According to DFT-r2SCAN, cubic AuIn2 (space group No. 225) (+1% [001] uniaxial strain) has a density of states within about 0.2 eV of the Fermi level of 0.329 states/eV per atom, a mean Fermi velocity of 12.11 10⁵ m/s, an energy relative to the unstrained cell of 0.013 meV/atom and a uniaxial stress, positive in tension of 0.257 GPa.